1. the reaction HCOOH* → HCO* + OH* on Ir(111) precovered with 7.8 Cl per nm², 1.03 nm² cell: rev-vdW-DF2 (remark: the layer rearranges into a higher form than its reference, and a lower one may exist; the search may have missed a lower arrangement of the layer) C-O distance in the transition state (breaking bond) 2.04 Å, magnitude of the transition state's imaginary frequency (rigid slab) 210 cm-1, net Bader charge on the adsorbate in the transition state -0.49 e, zero-point correction to the forward barrier -0.05 eV
2. the reaction HCOOH* → HCO* + OH* on Ru(0001) precovered with 1.3 cod per nm², 1.59 nm² cell, cod: 1,5-cyclooctadiene: rev-vdW-DF2 C-O distance in the transition state (breaking bond) 1.91 Å, magnitude of the transition state's imaginary frequency (rigid slab) 278 cm-1, net Bader charge on the adsorbate in the transition state -0.80 e, zero-point correction to the forward barrier -0.05 eV
3. CH2CH(CH2)O* → CH2CHCH2* + O* on Pt(111): rev-vdW-DF2 C-O distance in the transition state (breaking bond) 1.93 Å, magnitude of the transition state's imaginary frequency (rigid slab) 428 cm-1, net Bader charge on the adsorbate in the transition state -0.46 e, zero-point correction to the forward barrier -0.06 eV
4. elementary step HCO* + * → CH* + O* on Ni2Al3(10-11) with Al termination: rev-vdW-DF2 C-O distance in the transition state (breaking bond) 2.28 Å, magnitude of the transition state's imaginary frequency (rigid slab) 265 cm-1, net Bader charge on the adsorbate in the transition state -2.84 e, zero-point correction to the forward barrier -0.07 eV
5. elementary step CH3O* → CH3* + O* on the Al/Cu-terminated η2-CuAl(001) surface, with cell axes ordered b < c < a: rev-vdW-DF2 C-O distance in the transition state (breaking bond) 2.35 Å, magnitude of the transition state's imaginary frequency (rigid slab) 257 cm-1, net Bader charge on the adsorbate in the transition state -1.45 e, zero-point correction to the forward barrier -0.17 eV